{"compound": "CdZn4Te5", "space_group": "R-3m", "method": "r²SCAN", "volume [Å³/atom]": 24.4}
{"compound": "21H-SiC", "space_group": "P3m1", "system": "+2% biaxial strain in the (0001) plane, other dimensions held", "method": "HSE06", "computed smallest direct gap [eV]": 3.671, "hole mass (harmonic mean over directions) [m_e]": 0.538, "energy relative to the unstrained cell [meV/atom]": 15.74, "mean in-plane stress, positive in tension [GPa]": 11.74, "measured": "unstrained SiC (3C, F-43m): smallest direct gap 6.0 eV (298 K); unstrained SiC (phase not stated): hole mass 1 m_e"}
{"compound": "C10H4Sb2S2", "space_group": "P2_1/c", "method": "r²SCAN+D3(BJ)", "density of states within about 0.4 eV of the Fermi level [states/eV per atom]": 0.084}
{"compound": "LiMnAsO", "space_group": "Pmma", "method": "WC", "density of states within about 0.4 eV of the Fermi level [states/eV per atom]": 0.164, "largest spin moment on one atom [μB]": 2.305}